First-principles data

| compound | case | theory | remark | ²⁷Al Fermi contact coupling A_iso [MHz] | axial part b of the aluminum-27 hyperfine interaction (A∥ = A_iso + 2b) [MHz] |
|---|---|---|---|---|---|
| alpha-Al₂O₃ | nickel interstitial defect (Niᵢ), charge +3, spin 1/2, about Ci symmetry, nucleus: Al with 6 O at 1.80 to 1.98 Å and 1 Ni at 2.28 Å, 2.28 Å from the atom with the most spin, mean of 2 alike | DD-PBE0 on HSE06 geometries | the isotropic part lacks core polarization | -3.92 | 1.20 |